DFT results

* Er2Eu3Ga3 (P6_3/mcm): PBE+U volume 29.3 Å³ per atom
* SrEuTi2O6 (Fm-3m), 12 GPa: PBEsol lattice constant a 7.630 Å, density 6.450 g/cm³, mean distance to the nearest neighbour 2.065 Å, shortest distance from O to its first shell of neighbours 1.907 Å, longest distance from O to its first shell of neighbours 1.907 Å, change in volume -5.452 %
* PbCu2O2 (I4_1/amd): revPBE (remark: doubtful: it includes the strain energy of another functional's geometry) energy of formation -0.54 eV per atom
* SiC (Pmma): PBE density 3.072 g/cm³, mean distance to the nearest neighbour 1.760 Å, lattice constant a 2.574 Å, lattice constant b 3.406 Å, lattice constant c 4.944 Å, mean distance from the C site to its 4 nearest neighbours 1.760 Å [experiment: SiC (phase not stated, 6-layer polytype): density = 3.22 g/cm³ (ceramic, hot-pressed armor grade SiC-N, mixed 6H, 15R, 3C polytypes)]
* SrFeCO2 (P4/mmm), -0.75% strain applied along the [001] axis: PBE net moment 0.34 μB per atom
* Li7Ag2N3 (R-3m), sheared by +5.4% between the [1-100] and [0001] axes: GW (G0W0 from PBE) calculated smallest direct gap 1.512 eV
* TiWCo4 (F-43m): MS2 calculated band gap 0.00 eV
* ordered CdS0.5Se0.5 (P3m1): PBE mean electron mass 0.09 electron masses
* Ga3AlP4 (P3m1), -1% uniaxial strain along [0001]: GFN1-xTB (tight binding) volume 22.1 Å³ per atom
* Co8Si3Ge (Pm), +1.5% biaxial strain in the (001) plane: PBE density of states within about 0.4 eV of the Fermi level 0.976 states/eV per atom, spin polarisation near the Fermi level -18.73 %, largest spin moment on one atom 0.665 μB, energy relative to the unstrained cell 4.802 meV/atom, mean in-plane stress, positive in tension 4.535 GPa
* KVS2 (R3m): SevenNet-0 (machine-learned potential) (remark: without LO-TO splitting) top optical phonon 298 cm⁻¹
* K2Au4CdS4 (Ibam): HSE06@PBE calculated smallest direct gap 3.022 eV
* GeSi2N4 (Pm), +2% biaxial strain in the (001) plane: vdW-DF-cx hole mass (harmonic mean over directions) 1.108 m_e
* ordered FeS0.5Te0.5, nanosheet: MS2 density of states within about 0.2 eV of the Fermi level 0.701 states/eV per atom
* Mo3ReS7Te (P3m1): rVV10 density of states within about 0.4 eV of the Fermi level 0.197 states/eV per atom
* MgCd2O3 (Imm2): PBE calculated smallest direct gap 0.540 eV
* K2Sn2O3 (I2_13), +1.6% (111) biaxial strain: r2SCAN+D3(BJ) calculated smallest direct gap 1.516 eV
* FeNi2As2O8 (Cmce): PBE+U largest spin moment on one atom 3.750 μB
* WVC2 (Pmm2): PET-MAD-S 1.6 (machine-learned potential) (remark: without LO-TO splitting) top optical phonon 619 cm⁻¹
* LiAuTaBr6 (R3), lattice parameters set to LiAuTaCl6 values: rev-vdW-DF2 mean distance to the nearest neighbour 2.523 Å, mean distance from the Br site to its first shell of neighbours 2.563 Å
* CsPbBr2I (Amm2), +1.5% strain applied along the [100] axis: PBEsol mean electron mass 0.21 electron masses
* SnSe, nanosheet: HSEsol calculated smallest direct gap 1.324 eV
* ordered Mg0.6Cd0.2Hg0.2S0.2Se0.8 (Pm), +2.4% (001) biaxial strain: HSE06@PBE calculated smallest direct gap 1.496 eV
* ordered Sn0.1Si0.4Ge0.5 (R3m): GFN1-xTB (tight binding) shear modulus (Hill average) 33.13 GPa, Young's modulus (Hill average) 86.13 GPa, elastic constant C11 119.0 GPa, elastic constant C12 49.18 GPa, elastic constant C13 43.71 GPa, elastic constant C33 133.9 GPa